At the r2SCAN+rVV10 on rescaled r2SCAN geometries level, a F interstitial in PtAl2 (platinum dialuminide) in Fm-3m (at 1 bar F2, assuming no compound formation) (remark: not checked against measurements; the lowest interstitial has a host atom off its site, which may take a high barrier to reach; in the undisturbed crystal it would dissolve less, bind to vacancies more strongly and perhaps move faster; beyond the dilute limit, so only a formal value) shows a log10 of the solubility in F atoms per host atom (100 °C) of 29.8, a log10 of the solubility in F atoms per host atom (400 °C) of 15.2 and a log10 of the solubility in F atoms per host atom (800 °C) of 8.5.
According to RPBE on rescaled r2SCAN geometries, interstitial F in Ti2CN in I41/amd (F takes a site of N and pushes that atom out, under 1 bar of F2, if no compound forms) (remark: not checked against measurements; the lowest interstitial has a host atom off its site, which may take a high barrier to reach; in the undisturbed crystal it would dissolve less, bind to vacancies much more strongly and perhaps move faster) has a log10 of the solubility in F atoms per host atom (100 °C) of -19.3, a log10 of the solubility in F atoms per host atom (400 °C) of -12.5 and a log10 of the solubility in F atoms per host atom (800 °C) of -9.2.